At the AM05 level, brookite titanium dioxide (Pbca) shows a theoretical Eg^dir of 2.325 eV. Measurements on TiO2 (Pbca) find a band gap of 3.0 eV (brookite).

At the WC level, SnSe2O6 (P2_1/c) shows an enthalpy of formation of -0.8 eV/atom.

According to PET-OMAD-S (machine-learned potential), Cs4TlI4Cl (I4) (remark: without LO-TO splitting) has a highest phonon wavenumber at q = 0 (without LO–TO splitting) of 111 cm^-1.

According to HSEsol, GaNb (Cmcm) has a bulk modulus B0 of 181 GPa.

According to MACE-MPA-0 (machine-learned potential), SnSiO4 (I-4) (+1.5% biaxial strain in the (001) plane) has a mean atomic volume of 19 Å³ per atom.

According to LDA, Mg3GeN (Pm-3m) has a density of states N(E) averaged over approximately EF ± 0.2 eV of 0.551 states/eV per atom.

At the r²SCAN-L level, Sc2Si3 (Imm2) (at the lattice parameters of Y2Si3) shows a theoretical energy band gap of 0.0 eV.

According to PBEsol, PdMg2Si2 (P4/mbm) has a lowest ω_opt(Γ) (< 0 if imaginary) of 48.28 cm^-1.

According to PBEsol, KScPo2 (P63/mmc) has an elastic Debye temperature θD of 167.4 K.

According to PBEsol, Mg2CaNAs (P4/mmm) has a mean atomic volume of 17 Å³ per atom.

According to PET-OMat-S (machine-learned potential), Mg3HgSe3Te (P3m1) has a modulus of rigidity (Hill average) of 13.53 GPa, an aggregate Young's modulus Y (VRH) of 36.54 GPa, a single-crystal elastic constant C11 of 61.64 GPa, a single-crystal elastic constant C12 of 32.86 GPa, a single-crystal elastic constant C13 of 30.52 GPa and a single-crystal elastic constant C33 of 55.08 GPa.

At the WC level, LaCoSi3 (I4mm) (remark: doubtful: it includes the strain energy of another functional's geometry) shows an enthalpy of formation of -0.7 eV/atom.

According to rVV10, As2Se3 (C2/m) (+1.5% uniaxial strain along [100]) has a total energy per atom referenced to zero strain of 0.630 meV atom⁻¹ and a uniaxial stress (tension positive) of 0.515 GPa.

According to r²SCAN, PtPdH6 (R-3) (biaxially strained by -1.6% in the (10-10) plane) has a cell length c of 11.34 angstrom, a mass density of 7.628 g/cm^3, a mean nearest-neighbor separation of 1.679 angstrom, a shortest Pd–X distance (X in the first shell) of 1.716 angstrom, a first-shell Pd bond distance (max.) of 1.726 angstrom and an out-of-plane strain ε⊥ for the (10-10) orientation of 1.310 %.

According to r²SCAN, AlInZr2 (I-4m2) has an enthalpy of formation of -0.4 eV/atom.

At the r²SCAN level, VZr3C4 (Cmmm) (at the lattice parameters of Zr3TaC4) shows a mean nearest-neighbor separation of 2.286 angstrom and an average V-site bond length (6 nearest neighbors) of 2.251 angstrom.